Simulation summary

We ran r²SCAN+D4 with independent particles and HSE06's gap on Te3Cl2 [P21/c] and found that its polarization-dependent absorption edge shift is 0.10 eV. We ran r²SCAN with independent particles and HSE06's gap on Li₃La₇(BO₃)₈ [No. 1] (gap: HSE06, wavelength: 266, thickness: 500) and found that its polarization-dependent absorption edge shift is 0.22 eV, its linear absorption coefficient at a wavelength of 266 nm is 0.00 per μm, its ion-clamped dielectric constant within the independent-particle approximation (IPA) is 3.23 and its constringence is 58.1. We ran r²SCAN with independent particles and G0W0's gap on SrSn₄Ta₄O₁₅ [No. 164] (gap: G0W0, wavelength: 285, thickness: 500) and found that its polarization-dependent absorption edge shift is 0.14 eV, its linear absorption coefficient at a wavelength of 285 nm is 10.86 per μm, its ion-clamped dielectric constant within the independent-particle approximation (IPA) is 4.80 and its constringence is 19.7. When La₂O₂S (lanthanum oxysulphide) [No. 38] is calculated with an independent-particle absorption spectrum (r²SCAN, shifted to G0W0's gap), the polarization-dependent absorption edge shift is 0.40 eV and the calculated absorption onset relative to the band gap is 0.58 eV.